DFT results

Task: estimate the optB88-vdW//r2SCAN+rVV10 result for the reaction [CH3O]* + Ru(tmm)(CO)3 → [CH3O]Ru(tmm)(CO)2* + CO (Ru(tmm)(CO)3 = tricarbonyl(trimethylenemethane)ruthenium) at a full inhibitor layer of trimethoxy(propyl)silane (bound by Si(nPr)(OMe)3 → SiC5H13O2* + CH3O*; 1.7 per nm²) on bare TiN(100) surface (lateral cell area: 1.78 nm²) (remark: not checked against measurements; from a constrained structure, not a true saddle; the constraint may raise the top).
Answer: apparent barrier (transition state vs. separated reactants) 1.74 eV

Q: What does HSE06-D3(BJ)//r2SCAN+rVV10 give for the reaction [C5HF6O2]* + Mo(CO)6 → [C5HF6O2]Mo(CO)5* + CO at a full inhibitor layer of hexafluoroacetylacetone (enol) (bound by Hhfac + OH* → C5HO2F6* + H2O; 2.7 per nm²) on a-Al2O3 (7.2 OH/nm²) (lateral cell area: 1.11 nm²) (remark: not checked against measurements; from a constrained structure, not a true saddle; one patch of a glass that a learned potential made; the slab has a lower form)?
A: The apparent barrier (transition state vs. separated reactants) is 1.52 eV and the activation barrier from the adsorbed state is 1.96 eV.

Task: estimate the HSE06-D3(BJ)//r2SCAN+rVV10 result for the reaction [C4H7O2]* + HfCl4 → Cl* + [C4H7O2]HfCl3 at a full inhibitor layer of butanoic acid (bound by nPrCOOH + OH* → C4H7O2* + H2O; 3.4 per nm²), less one molecule per cell, on amorphous SiO2 with 4.1 OH per nm² (1.45 nm² cell) (remark: not checked against measurements; a higher saddle may lie on the way; an unconfirmed saddle; one patch of a glass that a learned potential made; the slab has a lower form).
Answer: apparent barrier (transition state vs. separated reactants) 0.12 eV and activation barrier from the adsorbed state 1.86 eV

Q: What does rev-vdW-DF2//r2SCAN+rVV10 give for the reaction [C4H9S]* + SiH3(NiPr2) → NiPr2* + [C4H9S]SiH3 (SiH3(NiPr2) = (diisopropylamino)silane) at a full inhibitor layer of butanethiol (bound by BuSH → C4H9S* + ½ H2; 5.7 per nm²), less one molecule per cell, on bare Ru(0001) (1.57 nm² cell) (remark: not checked against measurements; from a constrained structure, not a true saddle)?
A: The apparent barrier (transition state vs. separated reactants) is 3.31 eV and the activation barrier from the adsorbed state is 3.83 eV.

Q: What does rev-vdW-DF2//r2SCAN+rVV10 give for the reaction [C4H7O]* + HfCl4 → Cl* + [C4H7O]HfCl3* at a full inhibitor layer of butanoic acid (bound by nPrCOOH → C4H7O* + O* + ½ H2; 4.0 per nm²) on bare W(110) (1.48 nm² cell) (remark: not checked against measurements)?
A: The apparent barrier (transition state vs. separated reactants) is -0.34 eV, the activation barrier from the adsorbed state is 0.56 eV and the final-state energy with products adsorbed, relative to reactants at infinite separation is -0.44 eV.

Task: estimate the r2SCAN+rVV10 result for the reaction N-H* + Ru(EtCp)2 → N-Ru(EtCp)* + EtCpH (Ru(EtCp)2 = bis(ethylcyclopentadienyl)ruthenium) at a full inhibitor layer of 1,2,4-triazole (bound by triazole + NH2* → C2H2N3* + NH3; 3.4 per nm²), less one molecule per cell, on non-crystalline Si3N4 with 4.3 surface NH2 and 4.3 surface NH per square nanometer (lateral cell area: 1.16 nm²) (remark: not checked against measurements; its edge-sharing tetrahedra may be unusually reactive; one patch of a glass that a learned potential made; the slab has a lower form).
Answer: apparent barrier (transition state vs. separated reactants) 2.07 eV, activation barrier from the adsorbed state 3.19 eV, TS energy on the inhibited surface relative to that on the uninhibited surface, each at its best site 0.45 eV, final-state energy with products adsorbed, relative to reactants at infinite separation 1.12 eV and reaction energy from the separated reactants to the separated products 2.02 eV

Task: estimate the rev-vdW-DF2//r2SCAN+rVV10 result for the reaction [C5H7O2]* + MoO2Cl2 → Cl* + [C5H7O2]MoO2Cl* at a full inhibitor layer of acetylacetone (enol) (bound by Hacac → C5H7O2* + ½ H2; 3.3 per nm²) on bare Mo(110) slab (lateral cell area: 1.54 nm²) (remark: not checked against measurements; an unconfirmed saddle).
Answer: apparent barrier (transition state vs. separated reactants) 0.86 eV

Q: What does optB88-vdW//r2SCAN+rVV10 give for the reaction HfCl4 → HfCl3* + Cl* at a full inhibitor layer of 2,2,6,6-tetramethyl-3,5-heptanedione (enol) (bound by Hthd → C11H19O2* + ½ H2; 1.3 per nm²), less one molecule per cell, on bare Cu(111) slab (lateral cell area: 1.48 nm²) (remark: not checked against measurements)?
A: The apparent barrier (transition state vs. separated reactants) is -1.03 eV, the activation barrier from the adsorbed state is 0.15 eV, the TS energy on the inhibited surface relative to that on the uninhibited surface, each at its best site is -0.32 eV and the final-state energy with products adsorbed, relative to reactants at infinite separation is -1.11 eV.

Q: What does optB88-vdW//r2SCAN+rVV10 give for the reaction Hf(NMe2)4 → HfC8H24N4(H)* (in which the surface's O-H bond parts, with what it took from the surface in brackets; Hf(NMe2)4 = tetrakis(dimethylamido)hafnium) at a full inhibitor layer of butylamine (bound by BuNH2 + OH* → C4H10N* + H2O; 4.2 per nm²), less one molecule per cell, on a-HfO2 (6.7 OH/nm²) (lateral cell area: 1.19 nm²) (remark: not checked against measurements; one patch of a glass that a learned potential made; the top may be a constrained point on the way into the layer)?
A: The apparent barrier (transition state vs. separated reactants) is -0.30 eV and the TS energy on the inhibited surface relative to that on the uninhibited surface, each at its best site is 1.98 eV.

Q: What does rev-vdW-DF2//r2SCAN+rVV10 give for the reaction O-H* + MoO2Cl2 → O-MoO2Cl* + HCl at a full inhibitor layer of aniline (bound by aniline + OH* → C6H6N* + H2O; 3.9 per nm²), less one molecule per cell, on a-Ta2O5 (4.7 OH/nm²) (lateral cell area: 1.27 nm²) (remark: not checked against measurements; one patch of a glass that a learned potential made; the slab has a lower form)?
A: The apparent barrier (transition state vs. separated reactants) is 0.15 eV, the activation barrier from the adsorbed state is 0.62 eV, the TS energy on the inhibited surface relative to that on the uninhibited surface, each at its best site is 1.29 eV, the final-state energy with products adsorbed, relative to reactants at infinite separation is -0.36 eV and the reaction energy from the separated reactants to the separated products is -0.15 eV.

Q: What does rev-vdW-DF2 on r2SCAN+rVV10 geometries give for the reaction Si-O + HCl → Si-Cl + H-O of one molecule with one Si-O bond in PSG with a 1:8 P:Si atomic ratio (modeled as Si32P4O74) (for one 1.63 Å Si–O bond chosen for its low-energy transition state, attacked Si coordinated by 4 O, leaving O by 2 Si, Si–O–Si angle 137°) (remark: barely checked against measurements; the glass is a bond-switching model; probably about 0.2 eV too low, to judge by coupled cluster on molecules; the highest of 2 saddles)?
A: The reaction barrier measured from the free molecule and the empty glass is 0.69 eV and the activation energy Ea from the lowest-energy pre-reaction state at the bond is 1.07 eV.

Task: estimate the r2SCAN+rVV10 result for the reaction La-O + H2O → La-OH + H-O of one molecule with one La-O bond in amorphous LaAlO3 (lowest found in a search over such bonds) (remark: barely checked against measurements; a learned potential made the glass; probably about 0.2 eV too low, to judge by coupled cluster on molecules; the search is unsure in glasses with a metal; the molecule may have easier ways to react; the attacked bond doesn't fully break).
Answer: reaction barrier measured from the free molecule and the empty glass -0.88 eV